Simulation summary

| crystal | space group | system | method | remark | result |
|---|---|---|---|---|---|
| wurtzite AlN | P63mc | Ta on Al's site, charge +1, spin 1/2, about Cs symmetry, nucleus: Al with 4 N at 1.87 to 1.91 Å, 3.03 Å from the atom with the most spin | PBEsol on HSE06 geometries | the sign means little, as η is near 1 | ²⁷Al quadrupolar coupling constant 4.68 MHz |
| α-Al2O3 | R-3c | N on O's site next to Y on Al's site, charge 0, spin 1/2, about C1 symmetry, nucleus: Al with 5 O at 1.83 to 1.99 Å and 1 N at 1.92 Å, 1.92 Å from the atom with the most spin | HSE06 hybrid DFT | the sign means little, as η is near 1 | ²⁷Al quadrupolar coupling constant 4.29 MHz; asymmetry parameter η 0.97 |